Simulation summary

In experiments on ScN (Fm-3m), a = 4.502 Å (rocksalt) and the density is 4.21 g/cm³ (cubic, theoretical density).
Q: What does DFT (PBEsol) give for rock-salt ScN [Fm-3m]?
A: The unit cell dimension a is 4.472 Å, the ρ is 4.378 g/cm^3, the mean NN distance is 2.236 Å and the average distance between Sc and its 6 nearest neighbours is 2.236 Å.

Q: What does r2SCAN meta-GGA give for Te5Se [No. 5]?
A: The unit cell dimension a is 13.82 Å, the lattice parameter b is 4.667 Å and the unit-cell edge length c is 7.895 Å.

Q: What does DFT (PBEsol) give for a substitutional Zn impurity at the Si site in NiSi2 [No. 71] (+2% biaxial strain in the (110) plane, 1/16 doping)?
A: The unit cell dimension a is 3.744 Å, the lattice parameter b is 3.887 Å, the unit-cell edge length c is 5.497 Å, the avg. dopant–NN distance (4 neighbors) is 2.421 Å and the change in cell volume per atom is -0.119 %.

Task: estimate the DFT (PBE) result for TiNbN2 [P3m1].
Answer: unit cell dimension a 3.205 Å, unit-cell edge length c 5.706 Å, ρ 5.520 g/cm^3, mean NN distance 1.975 Å and shortest interatomic contact 1.946 Å

Task: estimate the DFT (PBE) result for a substitutional As impurity at the Sb site (next to 1 Al and 3 Ga) in ordered Ga0.5Al0.5Sb [No. 160] (on 1 of 32 sublattice sites).
Answer: unit cell dimension a 4.388 Å, unit-cell edge length c 21.49 Å, avg. dopant–NN distance (4 neighbors) 2.548 Å and change in cell volume per atom -0.672 %

Task: estimate the DFT (PBE) result for a (110)-cut slab of KCl (roughly 11 angstroms thick).
Answer: unit cell dimension a 4.492 Å, lattice parameter b 6.352 Å, mean NN distance 3.110 Å and out-of-plane distance between the outermost atoms 8.939 Å

Q: What does DFT (PBEsol) give for FePt2Ni3 [No. 123]?
A: The unit cell dimension a is 2.635 Å and the unit-cell edge length c is 10.58 Å.

Q: What does DFT (PBE) give for ordered Ge0.2Si0.8 [No. 8]?
A: The unit cell dimension a is 6.773 Å, the lattice parameter b is 3.911 Å and the unit-cell edge length c is 16.11 Å.

Q: What does r2SCAN meta-GGA give for a substitutional Sb impurity at the Si site (6-fold site) in NbReSi [No. 157] (on 1 of 9 sublattice sites)?
A: The unit cell dimension a is 6.773 Å, the unit-cell edge length c is 3.479 Å, the avg. dopant–NN distance (6 neighbors) is 2.675 Å and the change in cell volume per atom is 3.461 %.

Task: estimate the DFT (PBEsol) result for Ge2SiN4 [Pm].
Answer: unit cell dimension a 7.908 Å, lattice parameter b 3.025 Å and unit-cell edge length c 7.914 Å

Q: What does DFT (PBEsol) give for Sb substituting for Si (site 2 of 3) in ZrTi3Si3Ge [Pm] (under +2.4% of biaxial strain in the (001) plane (on the ordered crystal's own axes), 16.7% Sb)?
A: The unit cell dimension a is 5.215 Å, the lattice parameter b is 3.731 Å, the unit-cell edge length c is 7.188 Å, the avg. dopant–NN distance (9 neighbors) is 2.758 Å and the change in cell volume per atom is 2.353 %.

Task: estimate the DFT (PBEsol) result for Al3As2Bi [No. 119].
Answer: unit cell dimension a 4.164 Å, unit-cell edge length c 17.70 Å, ρ 4.758 g/cm^3, mean NN distance 2.523 Å and average distance between Bi and its 4 nearest neighbours 2.680 Å